DFT results

the aqueous cleavage of the Si-Ge bond of SiH(GeH3)2-GeH3 (a cluster model of SiGe) by HF2⁻ with NH4⁺, 3 further explicit waters, etchant at 1 mol/L, its parts already together, an alternative to the lowest path found, associative path
functional: ωB97M-V/SMD//B3LYP-D4
remark: this method missed its lab check; ωB97M-V's barriers for Ge and SiGe are far above those from measured etch rates
Gibbs free energy barrier at 25 °C (largest rise from the reactants or any preceding minimum): 101.1 kJ/mol

aqueous cleavage of the Ti-N bond of Ti(OOH)(OH)2-NHTi(OH)3 (a cluster model of titanium nitride in peroxide) by HF2⁻, 3 additional explicit waters, etchant concentration 1 mol/L, via initial coordination of the entering group to the metal
functional: r²SCAN-D4/SMD//B3LYP-D4
remark: this method missed its lab check; a structure keeps a stray imaginary mode; rough, as its top isn't a saddle; the metal has fewer neighbors than in many solids, so may react far more easily than its film; the metal may hold too few waters; ωB97M-V's barriers on metals are below measured ones; forms with a further bridge, which can be much lower, were left out
Gibbs free energy barrier at 25 °C (largest rise from the reactants or any preceding minimum): 14.2 kJ/mol
per-bond log10 TST rate (rate in s⁻¹) for 1 M etchant at T = 25 °C: 10.3

aqueous-phase oxidation of GeH2(OH)-SeGeH3 (a model cluster for GeSe) with H2O2 at the Ge-Se bond, explicit solvation by 3 extra waters, 1 molar etchant, oxidation in more than one elementary step
functional: ωB97M-V/C-PCM//B3LYP-D4
remark: this method missed its lab check; B3LYP-D4 and ωB97M-V disagree, so the saddle may be misplaced; probably too high, as this functional overestimates saddles with a long O-O bond
Gibbs free energy barrier at 25 °C (largest rise from the reactants or any preceding minimum): 142.2 kJ/mol
per-bond log10 TST rate (rate in s⁻¹) for 1 M etchant at T = 25 °C: -12.1

the aqueous cleavage of the Si-N bond of Si(OSiH3)2(NH2)-NHSiH3 (a cluster model of silicon oxynitride) by H2F3⁻, 3 further explicit waters, etchant at 1 mol/L, associative path
functional: LC-ωPBE-D3(BJ)/SMD//B3LYP-D4
remark: this method missed its lab check; probably overstates the barrier, as another protonated group would leave first; ωB97M-V's Si-N barriers are far below those from measured etch rates
Gibbs free energy barrier at 25 °C (largest rise from the reactants or any preceding minimum): 46.1 kJ/mol
per-bond log10 TST rate (rate in s⁻¹) for 1 M etchant at T = 25 °C: 4.7

aqueous cleavage of the Si-O bond of SiF-O at a corner of the prism Si6O9, on the edge between its two triangles, whose other corners bear H (a cluster model of SiO2) by F⁻, 3 additional explicit water molecules, 1 M etchant, associative mechanism
functional: PBE0-D3(BJ)/SMD//B3LYP-D4
remark: this method missed its lab check
Gibbs free energy barrier at 25 °C (largest rise from the reactants or any preceding minimum): 55.2 kJ/mol
per-bond log10 TST rate (rate in s⁻¹) for 1 M etchant at T = 25 °C: 3.1

the aqueous cleavage of the Al-As bond of Al(OH)2(H2O)-AsH2 (a cluster model of AlAs) by acid hydrolysis with H3O⁺, 3 further explicit waters, etchant at 1 mol/L, hydrolysis
functional: ωB97M-V/C-PCM//B3LYP-D4
remark: this method missed its lab check; the metal has fewer neighbors than in many solids, so may react far more easily than its film; the metal may hold too few waters; ωB97M-V's barriers on metals are below measured ones
Gibbs free energy barrier at 25 °C (largest rise from the reactants or any preceding minimum): 51.0 kJ/mol
per-bond log10 TST rate (rate in s⁻¹) for 1 M etchant at T = 25 °C: 3.9

NH3-promoted aqueous-phase hydrolysis of the Si-N linkage in the Si(CH2SiH3)(OH)2-NHSiH3 cluster representing SiCN, 3 added explicit waters, c(etchant) = 1 mol/L, associative path instead of the lowest path located
functional: LC-ωPBE-D3(BJ)/SMD//B3LYP-D4
remark: this method missed its lab check; ωB97M-V's Si-N barriers are far below those from measured etch rates
Gibbs free energy barrier at 25 °C (largest rise from the reactants or any preceding minimum): 84.4 kJ/mol

aqueous-phase oxidation of InCl2(H2O)-SbH2 (a model cluster for InSb) with Br2 at the In-Sb bond, explicit solvation by 3 extra waters, 1 molar etchant, oxidation in more than one elementary step
functional: r²SCAN-D4/SMD//B3LYP-D4
remark: this method missed its lab check; rough, as its top isn't a saddle; the metal has fewer neighbors than in many solids, so may react far more easily than its film; the metal may hold too few waters; ωB97M-V's barriers on metals are below measured ones
Gibbs free energy barrier at 25 °C (largest rise from the reactants or any preceding minimum): 21.6 kJ/mol
per-bond log10 TST rate (rate in s⁻¹) for 1 M etchant at T = 25 °C: 9.0

the aqueous cleavage of the Si-N bond of Si(NH2)F2-N(SiH3)2 (a cluster model of silicon nitride) by two HF, 3 further explicit waters, etchant at 1 mol/L, its parts already together, associative path
functional: PBE0-D3(BJ)/SMD//B3LYP-D4
remark: this method missed its lab check; rough, as its top isn't a saddle; ωB97M-V's Si-N barriers are far below those from measured etch rates
Gibbs free energy barrier at 25 °C (largest rise from the reactants or any preceding minimum): 38.3 kJ/mol
base-10 logarithm of the per-bond Eyring rate in s⁻¹ at 25 °C and a pre-associated etchant concentration of 1 mol L⁻¹: 6.1

aqueous cleavage of the Si-Si bond of Si(OH)2-Si on an edge of a ten-atom silicon cage capped with H, as on a (100) face (a cluster model of silicon), by water (helped by NH3), 3 additional explicit water molecules, 1 M etchant, associative mechanism
functional: r²SCAN-D4/SMD//B3LYP-D4
remark: this method missed its lab check
Gibbs free energy barrier at 25 °C (largest rise from the reactants or any preceding minimum): 40.8 kJ/mol
per-bond log10 TST rate (rate in s⁻¹) for 1 M etchant at T = 25 °C: 5.7

splitting of the Si–N linkage of Si(NH2)(OH)2-NHSiH3 (a molecular model of silicon nitride) by a pair of HF molecules in aqueous media, with 3 extra water molecules treated explicitly, 1 mol L⁻¹ preassembled etchant, via an associative pathway
functional: r²SCAN-D4/SMD//B3LYP-D4
remark: this method missed its lab check; probably overstates the barrier, as another protonated group would leave first; ωB97M-V's Si-N barriers are far below those from measured etch rates
Gibbs free energy barrier at 25 °C (largest rise from the reactants or any preceding minimum): 24.1 kJ/mol
base-10 logarithm of the per-bond Eyring rate in s⁻¹ at 25 °C and a pre-associated etchant concentration of 1 mol L⁻¹: 8.6

the aqueous oxidation of the Si-Si bond of Si(OH)3-Si(SiH3)3 (a cluster model of silicon) by peracetic acid, 3 further explicit waters, etchant at 1 mol/L, multistep oxidation
functional: ωB97M-V/SMD//B3LYP-D4
remark: this method missed its lab check
Gibbs free energy barrier at 25 °C (largest rise from the reactants or any preceding minimum): 68.5 kJ/mol
per-bond log10 TST rate (rate in s⁻¹) for 1 M etchant at T = 25 °C: 0.8
common logarithm of the per-bond second-order rate constant k_2 in L mol⁻¹ s⁻¹ (Eyring theory, 25 °C, infinite dilution): 0.8